Simulation summary

Task: estimate the PBEsol result for ordered Cs0.5Na0.5H (R-3m, no. 166) (remark: doubtful).
Answer: harmonic mean of the directional hole effective masses 0.744 mₑ

Task: estimate the TASK result for BAs (F-43m) (on the lattice of BP).
Answer: harmonic mean of the directional hole effective masses 0.191 mₑ

Task: estimate the r2SCAN result for LuYAl2O6 (R32) (at 1.5 GPa).
Answer: harmonic mean of the directional hole effective masses 0.936 mₑ

Task: estimate the LDA result for Ga3 N1 P2 (Cmc2_1, no. 36) (+2.4% uniaxial strain along [001]).
Answer: harmonic mean of the directional hole effective masses 0.298 mₑ

Task: estimate the vdW-DF-cx result for barium strontium titanium oxide (Ba2SrTi3O9) (Pmm2, no. 25) (remark: doubtful).
Answer: harmonic mean of the directional hole effective masses 1.221 mₑ

Task: estimate the vdW-DF-C09 result for HfTiO4 (Pmn21) (at 6 GPa).
Answer: harmonic mean of the directional hole effective masses 1.901 mₑ

Q: What does GLLB-SC give for Pb2Zn2S3Se (P3m1) (on the lattice of Cd2Zn2S3Se)?
A: The harmonic mean of the directional hole effective masses is 1.002 mₑ.

Q: What does LDA (VWN) give for P-aurous bromide?
A: The harmonic mean of the directional hole effective masses is 0.649 mₑ.

Task: estimate the AM05 result for Pt3CdO6 (Cmmm) (on the lattice of Pt3ZnO6) (remark: doubtful: the gap is so narrow that the bands may be inverted).
Answer: harmonic mean of the directional hole effective masses 0.896 mₑ

Task: estimate the WC result for gold gallium oxide (AuGaO3) (C2/c, no. 15) (remark: doubtful).
Answer: harmonic mean of the directional hole effective masses 1.019 mₑ

Task: estimate the LDA result for CsRbZrCl6 (F-43m) (remark: doubtful).
Answer: harmonic mean of the directional hole effective masses 1.380 mₑ

Task: estimate the AM05 result for indium aluminum phosphide (In5AlP6) (Cm, no. 8).
Answer: harmonic mean of the directional hole effective masses 0.169 mₑ

Q: What does PBEsol give for BeCdSi2P4 (I-4)?
A: The harmonic mean of the directional hole effective masses is 0.300 mₑ.

Task: estimate the LDA result for F8 Sb1 Ta1 (P2/m, no. 10).
Answer: harmonic mean of the directional hole effective masses 1.328 mₑ

Q: What does GLLB-SC give for ordered Ga0.5Al0.5N (P3m1, no. 156) (-1% biaxial strain in the (0001) plane)?
A: The harmonic mean of the directional hole effective masses is 0.676 mₑ.

Task: estimate the PBEsol result for N8 Si3 Zr3 (R3, no. 146) (-3% biaxial strain in the (0001) plane).
Answer: harmonic mean of the directional hole effective masses 1.624 mₑ, total energy per atom referenced to zero strain 24.18 meV atom⁻¹ and mean in-plane normal stress in the tension-positive convention -11.48 GPa

Task: estimate the PBE result for A-lanthanum sesquioxide (+1.5% biaxial strain in the (0001) plane).
Answer: harmonic mean of the directional hole effective masses 1.736 mₑ

Q: What does GLLB-SC give for ordered NaBiS1.5Te0.5 (Cm, no. 8)?
A: The harmonic mean of the directional hole effective masses is 0.798 mₑ.

Task: estimate the r2SCAN result for ordered Sn0.25Ge0.75O2 (P2, no. 3) (+1% uniaxial strain along [001]) (remark: doubtful).
Answer: harmonic mean of the directional hole effective masses 2.049 mₑ

Task: estimate the PBE result for cadmium indium gallium selenide (CdInGaSe4) (I-4, no. 82) (-4.5% biaxial strain in the (110) plane).
Answer: harmonic mean of the directional hole effective masses 0.230 mₑ, total energy per atom referenced to zero strain 25.39 meV atom⁻¹ and mean in-plane normal stress in the tension-positive convention -3.265 GPa

Task: estimate the LDA+SOC result for ordered AlP0.75As0.25 (P-4m2, no. 115) (+1.5% biaxial strain in the (001) plane).
Answer: harmonic mean of the directional hole effective masses 0.301 mₑ

Task: estimate the r2SCAN+rVV10 result for indium gallium aluminum arsenide (InGa3Al2As6) (P3m1, no. 156) (+1% biaxial strain in the (11-20) plane).
Answer: harmonic mean of the directional hole effective masses 0.199 mₑ

Task: estimate the PBE result for ordered In0.4Ga0.6P0.4As0.6 (Cm, no. 8).
Answer: harmonic mean of the directional hole effective masses 0.101 mₑ

Task: estimate the LDA result for a sheet of VReS4.
Answer: harmonic mean of the directional hole effective masses 0.844 mₑ

Q: What does GFN1-xTB (tight binding) give for beta-trisilicon tetranitride (+4.5% shear strain between [1-100] and [11-20])?
A: The harmonic mean of the directional hole effective masses is 1.710 mₑ, the total energy per atom referenced to zero strain is 5.716 meV atom⁻¹ and the shear stress τ is 3.579 GPa.

Q: What does r2SCAN+rVV10 give for O1 S3 Tl2 Y2 (Pm, no. 6) (-1% biaxial strain in the (001) plane)?
A: The harmonic mean of the directional hole effective masses is 0.419 mₑ.

Task: estimate the r2SCAN result for B-ditantalum pentoxide (at 4 GPa) (remark: doubtful).
Answer: harmonic mean of the directional hole effective masses 4.745 mₑ

Task: estimate the revPBE result for RbLiTa2O6 (Amm2) (-3% biaxial strain in the (001) plane, other dimensions held).
Answer: harmonic mean of the directional hole effective masses 1.661 mₑ, total energy per atom referenced to zero strain 30.74 meV atom⁻¹ and mean in-plane normal stress in the tension-positive convention -13.27 GPa

Task: estimate the PBEsol result for Al3 As5 In3 P1 (Cm, no. 8) (-3% uniaxial strain along [001]).
Answer: harmonic mean of the directional hole effective masses 0.141 mₑ, total energy per atom referenced to zero strain 6.624 meV atom⁻¹ and applied uniaxial stress (σ > 0 for tension) -2.849 GPa

Q: What does PBE give for zirconium tungsten oxide (ZrWO5) (Pmm2, no. 25) (remark: doubtful)?
A: The harmonic mean of the directional hole effective masses is 2.451 mₑ.

Task: estimate the r2SCAN result for ordered CdSn0.5Si0.5O3 (R3, no. 146) (on the lattice of Mg2SnSiO6) (remark: doubtful).
Answer: harmonic mean of the directional hole effective masses 1.809 mₑ

Task: estimate the r2SCAN+rVV10 result for ordered Cd0.25Mg0.75S0.25Te0.75 (Pmm2, no. 25).
Answer: harmonic mean of the directional hole effective masses 0.566 mₑ